TaBe₁₂ in I4/mmm, DFT-r2SCAN optimised crystal structure
functional: LAK + Boltzmann transport with a constant mean free path
remark: the same calculation in r2SCAN missed its lab check
nH(295 K) from the magnitude of the mean Hall coefficient: 2.26 ×10²² cm⁻³
Hall mobility μH at 295 K per nanometer of mean free path: 1.77 cm²/(V s)

amorphous InGaZnO_x (In/Ga/Zn molar ratio 1/3/6), O atom (of a hydroxyl; neighbours Ga at 1.85 Å (which has 5 O), Ga at 2.04 Å (5 O); H at 0.982 Å; 0.98 Å from the defect) at interstitial H (charge +1; as a hydroxyl; nearest metals Zn at 2.4 Å, Ga at 2.4 Å, Ga at 2.5 Å, Ga at 2.5 Å and Zn at 2.6 Å)
functional: HSE06 ΔSCF on r2SCAN geometries
remark: a learned potential made the glass; includes a lasting rearrangement of the glass; without the cell's charged background, about 0.2 eV higher per unit of positive charge
O 1s BE shift vs. mean O BE of the defect-free film: 1.10 eV

16-cation-layer free-standing (11-20) slab of hexagonal wurtzite AlN (P63mc), clean slab
functional: LDA on r2SCAN+rVV10 geometries
remark: not checked against measurements
γ_surf (mean of both faces): 2.6 J m⁻²
energy relative to bulk wurtzite (P63mc): 268.6 meV per cation
abs(E_vac(top face) − E_vac(bottom face)): 0.00 eV

the reaction 1/2 [RhCl3]2(g) + 3/2 HCHO(g) → Rh(s) + 3/2 CO(g) + 3 HCl(g)
functional: ωB97M(2) with measured sublimation enthalpies
remark: the same calculation in ωB97M-V missed its lab check
change in enthalpy on reaction, ΔH, at 298 K: -2.28 eV

cubic diamond (carbon), Zn_C defect
functional: r2SCAN
nearest-neighbour Zn–C distance, charge state -2: 1.78 angstrom
distance of the Zn atom from the lattice site, charge -2: 0.00 angstrom

amorphous HfO₂ with 6.7 OH per 100 Å² of surface, reaction O-H* + MoO2Cl2 → O-MoO2Cl* + HCl at a full inhibitor layer of 3-hexyne (bound by hexyne + H* → C6H11*; 2.5 per nm²), 1.19 nm² slab cell, gas phase at 10 Pa
functional: transition-state theory on r2SCAN+rVV10
remark: not checked against measurements; an unconfirmed saddle; one patch of a glass that a learned potential made; with estimated vibrations
Arrhenius activation energy for reaction from the adsorbed state (400 °C): 0.56 eV
log10 of the attempt frequency for reaction from the adsorbed state in s⁻¹ at 400 °C: 11.8
log10(k/s⁻¹) from the adsorbed state at 400 °C: 7.6
log10 of the reaction probability per impingement at T = 400 °C: -6.6

amorphous SiO2 with 4.1 Si-CH3 per nm², O atom (in a molecule with no bond to the surface; bonded to C) of intact adsorbed benzaldehyde, coverage 0.69 per nm²
functional: HSE06 ΔSCF on r2SCAN+rVV10 geometries
remark: its lab check passed, but had no case like this; one small patch, and a learned potential made the glass; at best metastable, as a reacted form is lower
O 1s XPS peak position on a binding-energy scale zeroed at the adsorbate-free surface's vacuum level and calibrated with one measured line: 536.26 eV
O 1s binding energy shift relative to the substrate peak: -1.02 eV

Cu (copper) in Fm-3m, Li replacing Cu at the peak of the γ-surface path for a 1/2[1-10] displacement on (110)
functional: r2SCAN
remark: not checked against measurements
ΔE_seg (site adjacent to the fault plane, nearest position, negative = segregation favored): -0.163 eV